Computed values

Hf2Nb2C3 (space group C2/m, No. 12); DFT (r2SCAN); Nb–C nearest-neighbor distance 2.18 Å; Hf–C nearest-neighbor distance 2.25 Å
Ca6AuN (space group C2/m, No. 12); r2SCAN+rVV10; Ca–N nearest-neighbor distance 2.43 Å; Ca–Au nearest-neighbor distance 2.92 Å
CeSe2Cl2 (space group C2/m, No. 12); r2SCAN+rVV10; nearest-neighbour spacing d(Se–Se) 2.31 Å; Ce–Cl nearest-neighbor distance 2.72 Å
Sc5SiS5 (space group C2/m); DFT (r2SCAN); Sc–S nearest-neighbor distance 2.55 Å; Sc–Si nearest-neighbor distance 2.62 Å
Ti5NbC6 (space group C2/m); DFT (r2SCAN); Ti–C nearest-neighbor distance 2.16 Å; Nb–C nearest-neighbor distance 2.19 Å
ScAl7N8 (space group Cm); DFT (r2SCAN); Al–N nearest-neighbor distance 1.87 Å; Sc–N nearest-neighbor distance 2.02 Å
ordered Zr0.25Ti0.75Te2 (space group R-3m, No. 166); r2SCAN+rVV10; Ti–Te nearest-neighbor distance 2.78 Å; Zr–Te nearest-neighbor distance 2.87 Å
Ni5O8 (space group C2/m, No. 12); r2SCAN+U; Ni–O nearest-neighbor distance 1.83 Å
Ag3InBr8 (space group C2/m, No. 12); r2SCAN+rVV10; Ag–Br nearest-neighbor distance 2.62 Å; In–Br nearest-neighbor distance 2.66 Å
Sc3Se (space group Cmcm); DFT (r2SCAN); Sc–Se nearest-neighbor distance 2.75 Å
MgNb3O8 (space group Cm); DFT (r2SCAN); Nb–O nearest-neighbor distance 1.76 Å; Mg–O nearest-neighbor distance 1.97 Å
Ba8Rh2Au3 (space group C2/m, No. 12); DFT (r2SCAN); Ba–Rh nearest-neighbor distance 2.92 Å; Ba–Au nearest-neighbor distance 3.25 Å
Fe2P-type Mn2P (space group P-62m, No. 189); DFT (r2SCAN); Mn–P nearest-neighbor distance 2.32 Å
PbZr3O7 (space group P21/m); DFT (r2SCAN); Zr–O nearest-neighbor distance 1.93 Å; Pb–O nearest-neighbor distance 2.27 Å
AlCrTaO6 (space group P42nm, No. 102); DFT (r2SCAN); Al–O nearest-neighbor distance 1.90 Å; Cr–O nearest-neighbor distance 1.90 Å; Ta–O nearest-neighbor distance 1.95 Å
Ag2In2Te3Se (space group C2, No. 5); r2SCAN+rVV10; In–Se nearest-neighbor distance 2.62 Å; Ag–Se nearest-neighbor distance 2.64 Å; Ag–Te nearest-neighbor distance 2.77 Å
Sc3Pd12Sn (space group P4/mmm, No. 123); DFT (r2SCAN); Sc–Pd nearest-neighbor distance 2.80 Å; nearest-neighbour spacing d(Pd–Pd) 2.81 Å; Pd–Sn nearest-neighbor distance 2.82 Å
V3Mo3Sb2 (space group R32, No. 155); DFT (r2SCAN); V–Mo nearest-neighbor distance 2.50 Å; V–Sb nearest-neighbor distance 2.75 Å
monoclinic LaTaO4; DFT (r2SCAN); Ta–O nearest-neighbor distance 1.92 Å; La–O nearest-neighbor distance 2.37 Å
CsHgI2F (space group P21/m, No. 11); r2SCAN+rVV10; Hg–F nearest-neighbor distance 2.12 Å; Hg–I nearest-neighbor distance 2.68 Å; Cs–F nearest-neighbor distance 2.83 Å
Ca6Ni2Ag (space group Immm, No. 71); DFT (r2SCAN); nearest-neighbour spacing d(Ni–Ni) 2.29 Å; Ca–Ni nearest-neighbor distance 2.88 Å; Ca–Ag nearest-neighbor distance 3.08 Å
orthorhombic YF3 (space group Pnma); DFT (r2SCAN); Y–F nearest-neighbor distance 2.29 Å
Sr4Fe4O11 (space group Cmmm, No. 65); r2SCAN+U; Fe–O nearest-neighbor distance 1.86 Å; Sr–O nearest-neighbor distance 2.52 Å
spinel Ni3O4; r2SCAN+U; Ni–O nearest-neighbor distance 1.87 Å
Ca2Hf7O16 (space group R-3); DFT (r2SCAN); Hf–O nearest-neighbor distance 2.02 Å; Ca–O nearest-neighbor distance 2.45 Å
ordered In1.5Ga0.5O3 (space group R-3, No. 148); DFT (r2SCAN); Ga–O nearest-neighbor distance 1.98 Å; In–O nearest-neighbor distance 2.13 Å
CoSBr (space group Pmmn, No. 59); r2SCAN+rVV10; Co–S nearest-neighbor distance 2.23 Å; Co–Br nearest-neighbor distance 2.40 Å
Mg2Mo3O8 (space group P63mc, No. 186); DFT (r2SCAN); Mo–O nearest-neighbor distance 1.95 Å; Mg–O nearest-neighbor distance 1.96 Å
ScTeI (space group Pmmn, No. 59); r2SCAN+rVV10; Sc–I nearest-neighbor distance 2.89 Å; Sc–Te nearest-neighbor distance 2.91 Å
ordered Mg0.2Hg0.8Se (space group I-4m2, No. 119); r2SCAN+rVV10; Mg–Se nearest-neighbor distance 2.57 Å; Hg–Se nearest-neighbor distance 2.66 Å
Y6PdTe2 (space group Pnma, No. 62); r2SCAN+rVV10; Y–Pd nearest-neighbor distance 2.92 Å; Y–Te nearest-neighbor distance 3.07 Å
Ba5Bi2O9(O2) (space group C2, No. 5); DFT (r2SCAN); nearest-neighbour spacing d(O–O) 1.50 Å; Bi–O nearest-neighbor distance 2.04 Å; Ba–O nearest-neighbor distance 2.51 Å